Formula & Space group & Method & Mass-specific isochoric heat capacity at 298 K [kJ/(kg K)] \\
\hline
KPO2NH & R-3 & r2SCAN & 0.756 \\
Ruddlesden–Popper Nd$_2$Ti$_2$O$_5$S$_2$ & - & r2SCAN & 0.426 \\
wolframite-type scandium niobate & - & r2SCAN & 0.554 \\
SrCaO$_2$ & #123 & r2SCAN & 0.548 \\
Ag$_3$NSeO$_3$ & #161 & r2SCAN & 0.347 \\
K$_4$HgP$_2$ & #166 & r2SCAN+rVV10 & 0.400 \\
Sr$_2$ZnP$_2$ & #72 & r2SCAN+rVV10 & 0.388 \\
InPS4 & I-4 & r2SCAN & 0.468 \\